* diplatinum silicide (space group I4/mmm, tetragonal), Si(Pt) center: PBEsol + dilute-defect thermodynamics with r2SCAN vibrations (remark: not checked against measurements) lg cd at thermal equilibrium, 400 °C, stoichiometric material, cd per lattice site -19.8, log10 of the equilibrium defect site fraction (per lattice site) at 400 °C, 0.2 at.% Pt excess -31.4, log10 of the equilibrium defect site fraction (per lattice site) at 400 °C, 0.2 at.% Si excess -2.7
* CH3CH2CH2 adsorbed on the Hf/N-terminated HfN(100) surface: r2SCAN+rVV10//rev-vdW-DF2 (remark: the same calculation in rev-vdW-DF2 missed its lab check; the program warned about an electronic state) formation energy relative to CH4(g) and H2(g) 1.12 eV